Calculated properties

Crystal	Symmetry	System	Theory	Remark	Result
Pt7Co	I4/mmm	-	PBEsol	not the ground state	a 5.490 Å; lattice parameter c 7.755 Å; mass density 20.24 g/cm³; mean nearest-neighbour (NN) spacing 2.743 Å; shortest Pt–neighbor distance in the first coordination shell 2.743 Å; maximum first-shell bond length around platinum 2.745 Å
ZrAlFe2Ir2Ga2	P-4m2	-	PBEsol	-	formation energy -0.52 eV atom⁻¹
Cs₂MoF₆	P-3m1	-	BLYP	-	total magnetic moment per atom 0.22 μB per atom
MnAu₂Sn	Fm-3m	+1.5% uniaxial strain along [111]	LDA	-	volume 17.5 Å³/atom